First-principles data

| crystal | symmetry | case | functional | remark | result |
|---|---|---|---|---|---|
| Co₂LaSi₂ | Fmmm | - | DFT (r2SCAN) | - | ρ 6.479 g/cm3; mean distance to the closest neighbouring atom 2.443 Å; average distance d_avg from Si to the 4 nearest atoms 2.269 Å |
| LaN₂Ni₂Sr | P4̄m2 | - | DFT (r2SCAN) | - | enthalpy of formation -0.82 eV per atom |
| Ag₂BeBrI₃ | Cm | - | DFT (r2SCAN) | - | ρ 4.769 g/cm3; mean distance to the closest neighbouring atom 2.459 Å; a 9.295 Å; unit-cell edge length b 8.980 Å; lattice constant c 7.247 Å; β (conventional cell) 127.9 degrees |
| AsCaGeRu₂ | I4mm | +0.5% biaxial strain in the (100) plane | DFT (PBEsol) | - | calculated E_gap 0.00 eV |
| Au₄Ni | I4/m | - | DFT (PBEsol) | - | calculated E_gap 0.00 eV |
| AlInTiY | P4mm | - | r2SCAN+D3(BJ)-ATM | not the ground state | enthalpy of formation -0.36 eV per atom |
| HfN₃TiV | P3m1 | - | PET-OMat-S (machine-learned potential) | - | elastic modulus C44 169.0 GPa; Poisson's ratio (Voigt–Reuss–Hill average) 0.259; polycrystalline longitudinal sound velocity 6.938 km s⁻¹; transverse elastic wave velocity in the polycrystal 3.959 km s⁻¹; θD from elastic constants 605.6 K |
| SSb₂Zn | R3m | - | r2SCAN+D3(BJ) | - | effective mass of electrons 0.26 m₀ |